compound; symmetry; case; functional; remark; calculated electronic band gap [eV]
NaAgZnS2; P3m1, No. 156; -; PBEsol; -; 0.00
ScRhFeCd; I-4m2, No. 119; -; HSE06; doubtful: it relaxed to a cell whose proportions differ from the given one's by over 8%; 0.00
SnSi7; Pm, No. 6; -; HSE06; -; 0.44
W2NiAl3; R-3m, No. 166; uniaxial strain ∥ [0001]: -4.5%, transverse dimensions constant; r2SCAN; -; 0.00